Simulation summary

Calculations on SnSi₂Br₄ (space group P3̄m1) with r²SCAN+rVV10 yield a formation enthalpy of -0.59 eV/atom. Calculations on Li₂Fe₂WO₈ (space group P1) with r²SCAN+U yield a maximum local magnetic moment of 3.90 μB, a μ_0M_s of 0.00 T and an energy of the lowest non-ferromagnetic order relative to the ferromagnetic state of -40 meV per magnetic atom. With r²SCAN+U+rVV10, we obtain for LiMnTiI6 (space group P312) a volumetric mass density of 4.85 g/cm^3 and a formation energy ΔEcp relative to the most competing phases of 36 meV per atom. With PBE, we obtain for BaCa₂Au₂As₂ (space group Immm) (ISPIN = 1) a volumetric mass density of 6.84 g/cm^3, a crystal binding energy relative to isolated atoms of 3.47 eV/atom and a density of states at the Fermi level of 0.14 per eV per atom.